Computed values

1. cubic Ba2O6SnTi in Fm-3m, #225: PBEsol energy relative to the P4/mmm phase -8.68 meV atom⁻¹
2. α-CNa2O3, -0.5% biaxial strain in the (0001) plane: HSE06 (0001) out-of-plane strain 0.523 %